Relaxed structures from a DFT study of an O vacancy near the interface of amorphous Al2O3 on amorphous SiO2

They can include metastable forms and reference structures, such as a clean host or a free molecule. Learned potentials proposed many of the starting structures, and made any amorphous part.

A reaction's end (Al52HO147Si35, net moment 1 μB), relaxed in r2SCAN:
235
Lattice="11 0 0 0 11 0 0 0 24.3453" pbc="T T T"
Al 2.387 8.455 0.047
Al 5.327 1.025 0.098
Al 2.47 2.935 0.134
O 2.864 6.379 0.198
Si 7.125 7.46 0.236
O 4.188 8.752 0.3
O 1.013 1.972 0.354
Si 8.899 5.209 0.422
O 4.045 2.177 0.488
Al 5.986 4.845 0.568
O 2.383 10.338 0.605
Al 0.869 0.237 0.775
Al 10.489 2.839 0.846
O 7.643 4.388 1.12
O 9.403 1.577 1.178
O 6.068 6.575 1.162
Al 9.851 7.811 1.234
O 8.089 8.358 1.235
Al 3.841 10.028 1.606
O 5.138 0.216 1.71
O 9.518 6.095 1.667
O 1.881 8.043 1.702
O 2.62 3.717 1.76
Al 2.373 6.352 1.93
O 5.424 4.128 2.055
Al 4.157 2.964 2.161
O 10.901 3.559 2.409
O 0.616 10.89 2.522
Al 8.492 1.293 2.578
O 10.517 8.56 2.614
Al 7.401 9.119 2.824
O 7.482 10.861 2.787
O 1.174 5.562 2.93
Al 5.425 6.802 2.904
O 5.784 8.495 2.926
Al 1.258 9.219 2.889
Al 7.12 4.134 2.985
Al 10.308 5.174 2.985
O 7.068 2.298 3.096
Al 5.912 0.884 3.25
Al 1.506 3.707 3.188
O 3.68 6.457 3.178
O 3.071 9.895 3.178
O 4.402 2.009 3.616
O 8.744 4.41 3.679
Al 0.309 0.901 3.934
O 1.649 2.017 3.889
O 6.353 5.634 3.915
O 9.584 1.368 3.975
O 8.371 8.39 4.076
O 10.168 6.278 4.336
Al 10.191 8.008 4.333
O 2.75 4.092 4.428
O 0.978 8.561 4.52
Al 3.857 10.294 4.69
O 5.538 10.849 4.673
Al 3.026 5.774 4.777
Al 3.143 2.353 4.979
Al 9.12 5.194 5.341
Al 9.394 2.366 5.428
O 10.867 3.296 5.423
O 0.233 10.908 5.458
O 2.981 0.542 5.598
O 3.551 8.806 5.615
O 4.399 5.721 5.822
Al 6.212 5.947 5.752
Al 7.875 8.222 5.79
O 7.995 6.396 6.008
Al 1.866 8.332 5.976
O 8.362 3.651 6.056
O 1.984 6.592 6.127
O 6.094 7.739 6.141
O 7.961 10.043 6.103
Al 6.491 0.036 6.221
O 9.828 8.356 6.178
Al 9.683 10.423 6.445
Al 1.585 0.153 6.587
O 6.543 1.675 6.607
O 3.518 2.968 6.673
O 10.291 5.474 6.723
O 9.472 1.227 6.754
Al 4.717 8.519 6.891
Al 10.976 3.922 7.028
O 6.093 4.603 7.017
Al 7.1 3.174 7.156
Al 4.331 4.55 7.263
O 5.585 9.997 7.256
O 1.673 9.515 7.351
Al 9.805 6.907 7.606
O 1.258 1.455 7.704
O 1.543 4.232 7.681
Al 1.829 5.945 7.845
Al 2.514 2.804 8.243
O 10.117 10.471 8.188
Al 10.498 1.307 8.339
O 3.533 5.866 8.336
O 10.121 3.105 8.377
O 0.448 6.968 8.456
O 8.754 8.113 8.516
O 3.976 8.742 8.521
O 8.706 5.688 8.743
O 7.348 3.292 8.96
O 4.243 3.597 8.965
Al 2.407 9.376 9.016
Al 5.697 9.599 8.995
Al 8.93 9.702 9.232
Al 8.97 4.042 9.341
O 7.313 10.373 9.326
Al 7.735 6.99 9.401
O 6.201 7.897 9.594
O 5.044 0.1 9.722
Al 5.814 3.625 9.841
O 1.917 2.726 9.931
O 2.414 10.852 9.964
Al 3.693 5.32 10.126
O 10.822 1.026 10.178
O 1.728 5.449 10.168
Al 0.65 6.875 10.239
O 1.863 8.209 10.313
O 5.591 5.269 10.394
Al 6.659 0.622 10.524
Al 1.574 1.237 10.805
O 9.514 9.858 10.845
O 8.283 1.213 10.929
O 9.772 4.155 10.887
O 5.9 2.372 11.107
O 7.755 6.729 11.132
O 3.969 6.862 11.1
Al 4.01 10.811 11.11
Si 9.645 0.406 11.212
Al 5.825 6.949 11.188
O 10.292 7.246 11.193
Al 1.498 3.954 11.27
Si 2.904 7.971 11.626
O 3.311 4.142 11.674
O 3.652 9.317 11.889
O 5.81 10.873 11.95
O 3.087 0.988 12.05
O 0.931 2.367 12.177
O 7.574 3.951 12.219
Si 9.021 7.06 12.152
Si 9.151 4.277 12.38
Si 6.432 2.918 12.603
O 0.899 4.942 12.616
O 10.186 0.617 12.723
O 5.953 7.755 12.738
O 1.979 7.364 12.786
O 9.234 5.734 13.05
O 8.52 8.212 13.168
Si 10.78 2.017 13.303
O 5.305 3.823 13.331
Si 3.703 4.011 13.269
O 9.706 3.184 13.397
Si 6.079 0.198 13.515
O 6.86 1.641 13.51
Si 1.648 5.963 13.58
Si 3.23 1.104 13.686
Si 7.006 8.344 13.793
O 3.091 2.685 13.998
O 3.093 5.305 14.032
O 4.637 0.495 14.182
O 6.82 9.941 14.171
O 2.111 0.201 14.407
O 0.186 1.8 14.84
O 0.721 6.35 14.826
O 6.881 7.54 15.197
Si 1.044 0.638 15.546
O 0.158 10.4 16.019
Si 0.023 6.516 16.251
O 10.412 7.997 16.435
O 9.809 5.487 16.549
O 1.82 1.232 16.808
Si 6.592 7.527 16.784
O 5.268 6.658 17.166
Si 10.68 9.393 17.187
H 6.435 8.907 17.272
O 1.13 6.245 17.388
O 7.786 6.812 17.584
O 8.593 1.571 17.692
O 1.478 3.64 17.71
O 3.206 8.087 17.831
Si 8.095 0.008 17.903
Si 8.868 5.675 17.862
O 9.35 9.976 17.893
Si 1.765 2.121 18.133
O 8.192 4.234 18.127
Si 1.724 5.103 18.345
Si 4.135 6.821 18.288
O 0.794 9.165 18.335
O 3.296 5.442 18.448
Si 8.137 2.752 18.721
O 3.204 2.003 18.871
Si 2.296 8.951 18.858
O 9.716 6.207 19.145
O 2.95 10.4 19.06
O 0.679 1.503 19.194
O 6.608 2.418 19.183
O 7.351 10.938 19.382
O 0.983 5.106 19.784
O 4.692 7.15 19.798
Si 3.376 0.725 19.859
O 9.108 2.598 20.01
Si 6.415 1.077 20.09
O 4.904 0.576 20.245
O 2.352 8.139 20.269
Si 10.634 5.761 20.405
Si 0.782 1.324 20.819
Si 3.665 7.526 21.011
O 2.351 0.967 21.123
O 9.724 4.767 21.302
O 10.793 0.212 21.421
Si 9.729 3.175 21.384
O 0.098 6.862 21.446
O 0.277 2.693 21.523
O 6.811 1.453 21.585
O 3.328 6.245 21.924
O 4.355 8.647 21.958
O 9.918 8.955 22.17
O 8.851 2.648 22.631
Si 0.064 7.911 22.65
Si 10.01 10.483 22.65
O 8.523 0.055 22.9
Si 7.759 1.475 22.874
O 1.56 8.46 22.905
O 2.476 4.102 23.249
Si 3.408 5.404 23.298
Si 5.056 9.185 23.284
O 5.137 10.761 23.303
O 6.465 8.399 23.487
O 4.945 4.955 23.585
O 8.03 6.292 23.873
O 10.586 7.388 24.105
O 10.78 10.484 24.056
O 6.832 1.8 24.153
O 10.038 4.252 24.256

A reaction's end (Al52HO147Si35, net moment 1 μB), relaxed in HSE06:
235
Lattice="11 0 0 0 11 0 0 0 24.3453" pbc="T T T"
Al 5.346 0.997 0.123
Al 2.37 8.41 0.059
Al 2.489 2.896 0.158
O 2.867 6.323 0.221
Si 7.105 7.403 0.267
O 1.035 1.938 0.384
Si 8.867 5.129 0.417
O 4.176 8.689 0.391
O 4.069 2.154 0.518
Al 5.973 4.814 0.598
O 2.38 10.283 0.618
Al 0.877 0.203 0.783
Al 10.497 2.783 0.857
O 9.444 1.5 1.212
O 7.62 4.34 1.157
O 6.042 6.536 1.193
Al 9.835 7.741 1.234
O 8.075 8.286 1.266
O 9.544 6.011 1.636
Al 3.833 10.007 1.625
O 5.138 0.193 1.74
O 1.849 7.984 1.704
O 2.624 3.677 1.784
Al 2.374 6.307 1.949
O 5.418 4.097 2.089
Al 4.159 2.933 2.192
O 10.908 3.532 2.4
O 0.618 10.845 2.527
Al 8.502 1.251 2.595
O 10.508 8.507 2.605
Al 7.401 9.082 2.846
O 7.484 10.825 2.799
Al 5.418 6.767 2.931
Al 1.249 9.172 2.888
Al 7.116 4.102 3.006
Al 10.305 5.129 2.995
O 1.177 5.52 2.955
O 5.795 8.451 2.969
O 7.076 2.26 3.103
Al 1.503 3.676 3.208
O 3.673 6.428 3.199
O 3.066 9.86 3.194
Al 5.918 0.854 3.268
O 4.404 1.979 3.643
O 8.744 4.372 3.694
Al 0.315 0.86 3.936
O 1.64 1.991 3.915
O 6.354 5.602 3.932
O 9.598 1.347 3.988
O 8.383 8.386 4.1
O 10.154 6.255 4.324
Al 10.186 7.981 4.341
O 2.752 4.061 4.446
O 0.969 8.536 4.527
Al 3.857 10.279 4.699
O 5.54 10.83 4.691
Al 3.022 5.745 4.794
Al 3.147 2.332 5
Al 9.41 2.381 5.414
O 10.86 3.346 5.404
Al 9.124 5.184 5.352
O 0.244 10.883 5.465
O 2.984 0.528 5.61
O 3.555 8.8 5.636
O 4.404 5.7 5.824
Al 6.216 5.936 5.762
Al 7.886 8.209 5.811
O 7.991 6.383 6.003
Al 1.868 8.32 5.984
O 8.373 3.646 6.069
O 1.995 6.583 6.142
O 7.973 10.037 6.115
Al 6.503 0.028 6.231
O 6.102 7.724 6.176
O 9.829 8.335 6.191
Al 9.688 10.433 6.444
Al 1.588 0.143 6.597
O 6.565 1.664 6.61
O 9.504 1.24 6.738
O 3.529 2.956 6.696
O 10.286 5.487 6.737
Al 4.729 8.522 6.906
Al 10.98 3.939 7.023
O 6.097 4.588 7.018
Al 7.109 3.166 7.157
Al 4.34 4.549 7.271
O 5.599 9.995 7.268
O 1.688 9.51 7.364
Al 9.812 6.918 7.626
O 1.267 1.456 7.702
O 1.551 4.235 7.679
Al 1.846 5.944 7.873
Al 2.514 2.808 8.243
O 10.113 10.488 8.183
Al 10.508 1.319 8.328
O 3.559 5.886 8.332
O 10.132 3.117 8.37
O 0.46 6.967 8.469
O 8.749 8.127 8.52
O 4 8.756 8.536
O 8.708 5.712 8.761
O 7.366 3.307 8.954
O 4.264 3.636 8.98
Al 2.434 9.388 9.024
Al 5.704 9.618 9.011
Al 8.922 9.722 9.222
Al 8.983 4.061 9.334
O 7.313 10.406 9.324
Al 7.739 7.012 9.425
O 5.049 0.126 9.725
O 6.222 7.938 9.65
Al 5.844 3.671 9.833
O 1.942 2.72 9.935
O 2.424 10.86 9.979
Al 3.741 5.346 10.119
O 1.772 5.458 10.14
O 10.831 1.039 10.168
Al 0.686 6.879 10.246
O 1.907 8.207 10.309
O 5.638 5.312 10.393
Al 6.663 0.659 10.514
Al 1.576 1.238 10.816
O 9.514 9.879 10.828
O 8.29 1.233 10.915
O 9.778 4.17 10.88
O 5.923 2.428 11.104
O 4.018 6.866 11.139
Al 4.022 10.835 11.118
Si 9.647 0.424 11.192
O 7.789 6.771 11.157
O 10.33 7.267 11.19
Al 1.54 3.958 11.253
Al 5.873 6.99 11.252
Si 2.943 7.982 11.621
O 3.336 4.157 11.67
O 3.707 9.319 11.869
O 5.804 10.944 11.946
O 3.073 0.967 12.086
O 0.946 2.373 12.183
O 7.6 4.002 12.231
Si 9.069 7.091 12.158
Si 9.183 4.303 12.377
Si 6.442 2.988 12.595
O 0.919 4.968 12.559
O 10.188 0.629 12.699
O 2.004 7.386 12.77
O 6.044 7.777 12.828
O 9.273 5.76 13.044
O 8.607 8.259 13.168
Si 10.786 2.013 13.299
O 5.319 3.896 13.323
Si 3.715 4.037 13.267
O 9.74 3.206 13.391
Si 6.102 0.276 13.499
O 6.857 1.722 13.51
Si 1.648 5.983 13.542
Si 3.249 1.113 13.715
Si 7.114 8.45 13.82
O 3.132 2.701 13.994
O 3.075 5.316 14.026
O 6.931 10.062 14.108
O 4.667 0.514 14.196
O 2.155 0.231 14.49
O 0.673 6.377 14.737
O 0.153 1.742 14.836
O 7.076 7.846 15.319
Si 1.055 0.653 15.602
O 0.251 10.381 16.137
Si 10.985 6.502 16.17
O 9.804 5.417 16.415
O 10.364 7.981 16.371
O 1.781 1.358 16.832
Si 6.965 7.971 16.928
O 1.156 6.298 17.247
Si 10.684 9.318 17.21
O 5.457 7.527 17.348
O 8.134 1.106 17.528
O 7.785 6.695 17.54
O 1.798 3.795 17.683
Si 8.834 5.483 17.723
O 8.193 3.965 17.91
O 9.381 9.891 17.947
Si 7.872 10.448 17.889
O 3.203 8.423 17.972
Si 1.888 2.265 18.137
Si 1.911 5.301 18.238
O 3.458 5.795 18.236
Si 4.239 7.227 18.331
O 0.683 8.985 18.42
Si 8.011 2.442 18.515
O 3.323 1.99 18.832
O 9.761 6.039 18.941
Si 2.153 9.028 19.03
O 0.772 1.805 19.238
O 6.538 2.19 19.186
O 2.506 10.551 19.341
O 7.13 10.595 19.342
O 1.151 5.303 19.68
O 9.068 2.37 19.768
Si 3.307 0.806 19.935
O 4.689 7.308 19.898
Si 6.32 0.821 20.048
O 4.794 0.36 20.203
Si 10.679 5.735 20.24
O 2.292 8.12 20.366
H 7.601 7.467 20.727
Si 0.817 1.423 20.83
O 9.749 4.659 20.988
Si 3.612 7.522 21.095
O 2.41 1.322 21.206
Si 9.536 3.102 21.15
O 0.08 0.074 21.3
O 10.936 6.817 21.382
O 6.72 1.078 21.557
O 10.994 2.558 21.618
O 3.338 6.18 21.935
O 4.242 8.613 22.104
O 9.932 8.99 22.117
O 8.431 2.869 22.301
Si 10.181 10.516 22.544
Si 10.983 7.852 22.608
Si 7.713 1.486 22.738
O 8.807 0.315 22.754
O 1.498 8.304 22.944
O 2.471 4.056 23.269
Si 3.406 5.354 23.32
Si 5.026 9.136 23.377
O 5.081 10.705 23.39
O 6.445 8.362 23.534
O 4.938 4.902 23.613
O 7.964 6.209 23.896
O 10.431 7.349 24.041
O 10.881 10.466 23.98
O 6.85 1.722 24.078
O 9.941 4.118 24.216

A reaction's end (Al52HO147Si35, net moment 1 μB), relaxed in HSE06:
235
Lattice="11 0 0 0 11 0 0 0 24.3453" pbc="T T T"
Al 5.336 1.033 0.096
Al 2.478 2.938 0.146
Al 2.379 8.463 0.059
O 2.869 6.38 0.215
Si 7.122 7.464 0.262
O 4.175 8.77 0.31
O 1.017 1.983 0.368
Si 8.89 5.21 0.437
O 4.052 2.181 0.496
Al 5.983 4.856 0.587
O 2.36 10.342 0.615
Al 0.85 0.249 0.784
Al 10.492 2.843 0.862
O 7.636 4.397 1.139
O 9.423 1.571 1.205
O 6.064 6.581 1.182
Al 9.849 7.808 1.246
O 8.091 8.354 1.257
Al 3.825 10.055 1.601
O 5.138 0.226 1.71
O 9.53 6.091 1.67
O 1.883 8.045 1.713
O 2.628 3.712 1.772
Al 2.381 6.359 1.944
O 5.426 4.127 2.068
Al 4.163 2.962 2.169
O 10.909 3.567 2.418
O 0.613 10.896 2.533
Al 8.495 1.293 2.592
O 10.524 8.559 2.619
Al 7.407 9.122 2.842
O 7.481 10.864 2.795
O 1.184 5.562 2.938
Al 5.431 6.803 2.924
Al 1.259 9.227 2.893
Al 7.12 4.136 2.995
Al 10.314 5.175 2.994
O 5.801 8.487 2.955
O 7.071 2.299 3.099
Al 1.514 3.713 3.195
O 3.686 6.46 3.192
O 3.074 9.909 3.179
Al 5.914 0.886 3.253
O 4.402 2.007 3.622
O 8.746 4.415 3.685
Al 0.31 0.909 3.944
O 1.647 2.027 3.902
O 6.353 5.628 3.926
O 9.585 1.371 3.989
O 8.387 8.404 4.088
O 10.17 6.281 4.337
Al 10.198 8.01 4.341
O 2.758 4.094 4.434
O 0.981 8.571 4.526
Al 3.859 10.309 4.69
O 5.54 10.86 4.68
Al 3.036 5.774 4.785
Al 3.142 2.358 4.985
Al 9.124 5.198 5.345
Al 9.398 2.374 5.435
O 10.863 3.309 5.427
O 0.236 10.913 5.465
O 2.978 0.55 5.601
O 3.56 8.822 5.616
O 4.404 5.726 5.831
Al 6.217 5.95 5.76
Al 7.888 8.223 5.797
O 7.997 6.398 6.008
Al 1.878 8.342 5.976
O 8.367 3.657 6.063
O 1.997 6.603 6.128
O 6.104 7.741 6.15
O 7.968 10.046 6.108
Al 6.5 0.04 6.225
O 9.831 8.355 6.184
Al 9.686 10.432 6.447
Al 1.586 0.158 6.593
O 6.562 1.675 6.607
O 3.516 2.974 6.679
O 10.295 5.481 6.724
O 9.48 1.234 6.756
Al 4.73 8.532 6.885
Al 10.969 3.927 7.033
O 6.093 4.599 7.012
Al 7.103 3.177 7.157
Al 4.335 4.551 7.268
O 5.597 10.003 7.261
O 1.687 9.52 7.354
Al 9.812 6.91 7.613
O 1.262 1.46 7.707
O 1.536 4.235 7.683
Al 1.83 5.945 7.839
Al 2.512 2.814 8.244
O 10.116 10.48 8.187
Al 10.503 1.313 8.337
O 3.528 5.857 8.337
O 10.118 3.108 8.379
O 0.455 6.959 8.463
O 8.766 8.116 8.52
O 3.989 8.742 8.514
O 8.712 5.696 8.741
O 7.348 3.303 8.958
O 4.25 3.601 8.968
Al 2.424 9.375 9.017
Al 5.706 9.591 8.998
Al 8.937 9.705 9.232
Al 8.967 4.05 9.337
O 7.317 10.361 9.338
Al 7.748 6.996 9.404
O 6.212 7.889 9.591
O 5.054 0.087 9.731
Al 5.818 3.624 9.846
O 1.931 2.725 9.933
O 2.423 10.849 9.966
Al 3.699 5.316 10.123
O 10.83 1.027 10.172
O 1.737 5.443 10.179
Al 0.661 6.869 10.246
O 1.875 8.203 10.308
O 5.595 5.266 10.394
Al 6.664 0.608 10.534
Al 1.581 1.235 10.8
O 9.532 9.858 10.837
O 8.289 1.198 10.922
O 9.751 4.156 10.886
O 5.915 2.368 11.109
O 7.764 6.726 11.13
O 3.979 6.858 11.09
Al 4.014 10.804 11.113
Si 9.655 0.404 11.203
Al 5.833 6.942 11.18
O 10.3 7.24 11.197
Al 1.521 3.949 11.278
Si 2.914 7.962 11.617
O 3.325 4.139 11.68
O 3.658 9.307 11.88
O 5.807 10.872 11.956
O 3.088 0.976 12.054
O 0.939 2.362 12.17
O 7.572 3.944 12.243
Si 9.028 7.052 12.152
Si 9.148 4.271 12.381
Si 6.434 2.906 12.61
O 0.916 4.932 12.621
O 10.195 0.616 12.71
O 5.958 7.747 12.726
O 1.994 7.35 12.776
O 9.239 5.728 13.046
O 8.519 8.198 13.169
Si 10.788 2.012 13.292
O 5.308 3.806 13.339
Si 3.71 4.004 13.274
O 9.719 3.18 13.389
Si 6.078 0.189 13.519
O 6.86 1.629 13.514
Si 1.662 5.957 13.579
Si 3.236 1.096 13.687
Si 7.003 8.332 13.786
O 3.098 2.676 13.994
O 3.101 5.296 14.036
O 4.64 0.487 14.186
O 6.818 9.928 14.164
O 2.12 0.196 14.411
O 0.188 1.787 14.826
O 0.736 6.36 14.819
O 6.859 7.528 15.185
Si 1.056 0.643 15.543
O 0.188 10.406 16.04
Si 0.038 6.527 16.243
O 10.433 8.009 16.431
O 9.824 5.502 16.538
O 1.832 1.266 16.788
Si 6.588 7.525 16.773
O 5.266 6.666 17.177
Si 10.698 9.396 17.196
H 6.446 8.907 17.255
O 1.145 6.253 17.374
O 7.786 6.806 17.561
O 8.588 1.572 17.665
O 1.482 3.659 17.718
Si 8.87 5.677 17.841
Si 8.103 0.009 17.879
O 3.218 8.096 17.852
O 9.365 9.987 17.886
Si 1.777 2.139 18.12
O 8.197 4.233 18.087
Si 1.728 5.121 18.344
Si 4.142 6.827 18.303
O 0.801 9.154 18.35
O 3.298 5.453 18.457
Si 8.137 2.756 18.688
O 3.215 2.015 18.851
Si 2.305 8.959 18.873
O 9.703 6.208 19.132
O 2.941 10.415 19.057
O 0.695 1.514 19.176
O 6.611 2.425 19.157
O 7.346 10.946 19.347
Si 3.378 0.742 19.842
O 0.979 5.141 19.776
O 4.7 7.144 19.812
O 9.109 2.614 19.974
Si 6.416 1.084 20.058
O 4.907 0.584 20.215
O 2.375 8.156 20.287
Si 10.623 5.779 20.394
Si 0.791 1.341 20.799
Si 3.68 7.526 21.025
O 2.361 0.997 21.106
O 9.72 4.775 21.282
O 10.813 0.225 21.403
Si 9.722 3.185 21.352
O 0.073 6.876 21.444
O 0.269 2.705 21.494
O 6.808 1.448 21.554
O 3.338 6.25 21.941
O 4.374 8.638 21.974
O 9.929 8.977 22.156
O 8.838 2.662 22.592
Si 10.024 10.504 22.63
Si 0.052 7.92 22.651
Si 7.757 1.484 22.838
O 8.537 0.077 22.869
O 1.551 8.447 22.922
O 2.487 4.106 23.265
Si 3.414 5.41 23.315
Si 5.056 9.189 23.301
O 5.127 10.763 23.314
O 6.463 8.411 23.524
O 4.949 4.964 23.603
O 8.017 6.292 23.895
O 10.784 10.513 24.036
O 6.836 1.799 24.122
O 10.555 7.408 24.101
O 10.014 4.24 24.268
